Compound  Space group  Theory  Optical absorption per unit volume of a small spherical particle in water between 400 and 700 nm [μm²/μm³]  Optical absorption per unit volume of a small spherical particle in water between 700 and 1350 nm [μm²/μm³]
ScNiGa2  No. 63  r2SCAN meta-GGA  16  5.2